* C10H12S3 (C2/m): r²SCAN+rVV10 n-type DOS effective mass 7.1 m0, 300 K effective density of conduction-band states N_C 4.7e+20 per cm³, energy separation to the next conduction band 0.02 eV, effective hole mass 6.9 m0, density of states effective mass of holes 5.6 m0, hole effective density of states (Nv) at 300 K 3.3e+20 per cm³
* Rb2TeF6 (I4/m): DFT-r2SCAN n-type DOS effective mass 7.0 m0, 300 K effective density of conduction-band states N_C 4.7e+20 per cm³, energy separation to the next conduction band 0.21 eV, effective hole mass 9.8 m0, density of states effective mass of holes 20 m0, hole effective density of states (Nv) at 300 K 2.2e+21 per cm³
* C6H12ClNO3 (P21): r²SCAN+rVV10 n-type DOS effective mass 3.8 m0, 300 K effective density of conduction-band states N_C 1.9e+20 per cm³, energy separation to the next conduction band 0.05 eV, effective hole mass 10 m0, density of states effective mass of holes 6.6 m0, hole effective density of states (Nv) at 300 K 4.2e+20 per cm³
* CsDySiS4 (P212121): r²SCAN+rVV10 n-type DOS effective mass 2.9 m0, 300 K effective density of conduction-band states N_C 1.3e+20 per cm³, energy separation to the next conduction band 0.00 eV, effective hole mass 2.2 m0, density of states effective mass of holes 4.8 m0, hole effective density of states (Nv) at 300 K 2.6e+20 per cm³